Simulation summary

V_O near the a-Al₂O₃/1L-MoS₂ interface, d = 3.8 Å from interface 2 into a-Al₂O₃, local coordination 3 × Al by r2SCAN+rVV10 (remark: one site in one model; a nearby site is lower; a lower state of another sort isn't counted; not converged with the cell's size; a lower structure may be missing; the same calculation in HSE06 missed its lab check) => trap level Et(+2/+1) measured from EV of the MoS₂ monolayer 1.65 eV
extra hydrogen atom in an interstitial position near the boundary between SiO₂ (amorphous) and MoS₂ (monolayer), distance to interface 2 = 5.1 Å, in a-SiO₂, CN(O) = 1 at q = +1, CN(Si) = 1 at q = -1 by TASK (remark: one site in one model; one charge is only metastable; its depth differs with its charge; the same calculation in HSE06 missed its lab check) => trap level Et(+1/0) measured from EV of the MoS₂ monolayer 2.03 eV
S_O near the amorphous HfO₂/MoS₂ monolayer heterointerface, d = 0.9 Å from interface 2 into a-HfO₂, local coordination 3 × Hf by HSE06+D3(BJ) (remark: one site in one model; a metastable level; a nearby site is lower; a lower state of another sort isn't counted; includes a wider rearrangement of the stack; not converged with the cell's size; this method missed its lab check) => trap level Et(+3/+2) measured from EV of the MoS₂ monolayer 0.14 eV, (+3/+2) thermodynamic charge transition level referenced to the conduction-band minimum of monolayer MoS₂, positive downward 1.98 eV, thermodynamic transition level ε(+3/+2) relative to the valence band maximum of amorphous HfO₂ 1.05 eV, energy from the +3/+2 transition level up to the amorphous HfO₂ CBM 4.51 eV